First-principles data

When N at an interstitial site (N_i) in bixbyite indium sesquioxide (space group Ia-3) (charge +2, spin 1/2, about C1 symmetry, nucleus: In with 5 O at 2.08 to 2.20 Å, 3.49 Å from the atom with the most spin) is calculated with PBEsol on HSE06 geometries (remark: the isotropic part lacks core polarization), the isotropic part of the ¹¹⁵In hyperfine interaction is 27.1 MHz and the ¹¹⁵In anisotropic HF coupling A_aniso (A∥ = A_iso + 2A_aniso) is 2.09 MHz.
We ran r2SCAN on HSE06 geometries on a substitutional Cd impurity at the In site neighboring a substitutional Cd impurity at the In site (Cd_In–Cd_In) in zinc-blende indium monophosphide (charge -1, spin 1/2, about C2v symmetry, nucleus: In with 4 P at 2.52 to 2.57 Å, 2.52 Å from the atom with the most spin, mean of 2 alike) (remark: probably depends on the cell's size; the isotropic part lacks core polarization; in a test radical the isotropic part was over 25% off the all-electron value) and found that its isotropic part of the ¹¹⁵In hyperfine interaction is -59.9 MHz and its ¹¹⁵In anisotropic HF coupling A_aniso (A∥ = A_iso + 2A_aniso) is -1.81 MHz.